First-principles data

With GGA-PBEsol, we obtain for Fe7Co (space group Im-3m) a mean linear thermal expansion at 300 K in the full quasi-harmonic approximation by PBEsol of 8.4 10⁻⁶/K and a share of the positive part of the expansion at 300 K that modes with a negative Grüneisen parameter cancel, by PBEsol of 0.00 %.
With GGA-PBEsol, we obtain for Fe5Pd7 (space group C2/m) a mean linear thermal expansion at 300 K in the full quasi-harmonic approximation by PBEsol of 11.2 10⁻⁶/K and a share of the positive part of the expansion at 300 K that modes with a negative Grüneisen parameter cancel, by PBEsol of 0.00 %.
Calculations on NaGaTe2 (space group I4/mcm) with GGA-PBEsol yield a mean linear thermal expansion at 300 K in the full quasi-harmonic approximation by PBEsol of 39.1 10⁻⁶/K and a share of the positive part of the expansion at 300 K that modes with a negative Grüneisen parameter cancel, by PBEsol of 0.00 %.
With GGA-PBEsol, we obtain for CaFe2O4-type MgAl2O4 a mean linear thermal expansion at 300 K in the full quasi-harmonic approximation by PBEsol of 9.7 10⁻⁶/K and a share of the positive part of the expansion at 300 K that modes with a negative Grüneisen parameter cancel, by PBEsol of 0.00 %. Experimentally, MgAl2O4 (spinel, Fd-3m) has a linear thermal expansion coefficient of 9 10⁻⁶/K (mean value).